- aqueous conversion of [Ni(OH)2(H2O)4] (octahedral, triplet) to [Ni(OH)2(H2O)3] (square pyramidal, triplet), balanced by liquid water: ωB97M-V/SMD//B3LYP-D4 with no outer waters (remark: not checked against measurements) change in standard Gibbs free energy at 25 °C 0.1 kJ/mol
- bare Co(0001) slab, Cl atom (in Cl3Hf; bonded to Hf, and to Co of the surface) of the adsorbed product of the step HfCl4 → HfCl3* + Cl*, coverage 1.19 per nm²: r²SCAN on r²SCAN+rVV10 geometries (remark: the product may have lower forms) Bader effective charge of chlorine in the ground state -0.62 e, Bader charge of Cl with the core hole (hole charge included) -0.01 e, adsorbate's uptake of Bader electrons in response to core ionisation (overstates the charge transfer) 0.61
- non-crystalline InGaZnO4 formed by cooling at 270 kelvin per picosecond, Zn atom (neighbours O at 1.93, 1.96, 2.17 and 2.38 Å; H at 1.66 Å; nearest metal In at 2.65 Å; 1.66 Å from the defect) at an O vacancy holding one H (charge -1; as H on metal; the missing O was bonded to 1 In, 1 Ga and 1 Zn; nearest metals Zn at 1.6 Å, In at 2.0 Å, Ga at 2.5 Å, Zn at 3.1 Å and Zn at 3.5 Å): r²SCAN ΔSCF (remark: not checked against measurements; a learned potential made the glass; it may ionize in a larger cell; metals trap two of the electrons, and in HSE06 such forms are almost never as stable as charge +1; includes a lasting rearrangement of the glass; without the cell's charged background, about 0.2 eV higher per unit of positive charge) core-electron binding energy shift ΔCEBE of Zn 2p from the Zn mean in the defect-free film 0.23 eV
- second transition state in the aqueous cleavage of the Ge-Ge bond of GeH2(GeH3)-GeH3 (a cluster model of germanium) by water (helped by ethylenediamine), 3 further explicit waters, etchant at 1 mol/L, direct path with no adduct; at this point: H transfer: B3LYP-D4/C-PCM Ge–Ge distance to the leaving group 4.252 angstrom, abs(ν_imag) 1338 1/cm
- α-quartz silica (P3_221, no. 154), complex formed by a H interstitial and a P-for-Si substitution, in its lowest form at each charge: DFT (r2SCAN) (remark: not checked against measurements) lowest principal elastic dipole moment at charge 0 (positive sign: defect expands the lattice) -5.9 eV, middle principal value of the elastic dipole tensor P_ij at q = 0 (positive = expands the crystal) 4.3 eV, largest principal value of the elastic dipole tensor in charge state 0 (positive for lattice expansion) 4.7 eV
- Ru(0001) (clean surface), reaction HfCl4 → HfCl3* + Cl* at a full inhibitor layer of trichloro(propyl)silane (bound by Si(nPr)Cl3 → SiC3H7Cl* + 2 Cl*; 1.3 per nm²), less one molecule per cell,, 1.57 nm² cell, gas at 10 Pa: transition-state theory on optB88-vdW//r²SCAN+rVV10 (remark: not checked against measurements; an unconfirmed saddle; the inhibitors move aside, over an unknown barrier; the product can fall back, so it assumes a further step that takes 1 s; with estimated vibrations) log10 of the net rate per site in s⁻¹ at 150 °C, for this reaction in the absence of competing ones -0.7, log10 of the net rate per site in s⁻¹ at 250 °C, for this reaction in the absence of competing ones -0.4, log10 of the net rate per site in s⁻¹ at 350 °C, for this reaction in the absence of competing ones -0.3
- SiMe2Cl2 adsorbed on bare Ge(100), with buckled dimers (p(2×2)), coverage 0.78 per nm², reacted: split into SiC2H6Cl (on Ge) and Cl (on Ge), 1 Si-Cl bond opened: ωB97M-V//r²SCAN+rVV10 (remark: the same calculation in r2SCAN+rVV10 missed its lab check; other products may be lower) energy of reactive adsorption from the gas phase, negative for exothermic adsorption -1.76 eV
- graphite(0001) surface, one impact of a neutral 14 eV Ar atom, incident at 45° from the normal, on a line that passes 1.90 Å from C at the top and 1.47 Å from C at the top, slab at 0 K, depths below the host's highest atom, negative above it: r²SCAN molecular dynamics (remark: one trajectory, not a mean) depth of the impinging particle after 46.1 fs of simulation time -1.62 angstrom, depth of the impinging particle after 58.3 fs of simulation time -1.83 angstrom, depth of the impinging particle after 70.2 fs of simulation time -2.13 angstrom, depth of the impinging particle after 82 fs of simulation time -2.47 angstrom, depth of the impinging particle after 93.7 fs of simulation time -2.81 angstrom, depth of the impinging particle after 105.5 fs of simulation time -3.16 angstrom
- the gas-phase dissociative ionization e⁻ + TiI3 → TiI2 + I⁺ + 2 e⁻: ωB97M-V//ωB97X-D3(BJ) (remark: not checked against measurements; includes a large, rough spin-orbit shift) 0 K thermochemical limit for the reaction 12.94 eV
- adsorbate-free Mo(110) surface, ordered monolayer of the thiol C8H18S (R-SH → RS* + ½ H2, R = octyl), 3.58 molecules per nm², 1 per cell: BEEF-vdW on rev-vdW-DF2 geometries (remark: not checked against measurements) per-molecule reaction energy ΔE_r (from the uncoated surface and gaseous reactant, ΔE_r < 0 favorable) -2.74 eV, substrate workfunction (WF) before SAM deposition 4.79 eV
- rhombohedral CdMo6S8 (R-3, no. 148), r2SCAN structure: HSE06 + Boltzmann transport with a constant mean free path (remark: the same calculation in r2SCAN missed its lab check) ordinary low-field Hall coefficient R_H for B ∥ a at 295 K (negative for electrons) 3.21 ×10⁻¹⁰ m³/C, 295 K low-field ordinary Hall coefficient (B along c, electrons negative, holes positive) -6.21 ×10⁻¹⁰ m³/C, low-field ordinary Hall constant at 295 K, averaged over field directions (positive if hole-like) 0.070 ×10⁻¹⁰ m³/C
- decomposition of surface-bound AlH3Cl to surface-bound AlH2Cl and hydrogen adatom on Cu(111): RPBE//rev-vdW-DF2 transition-state energy relative to the adsorbed reactant 0.10 eV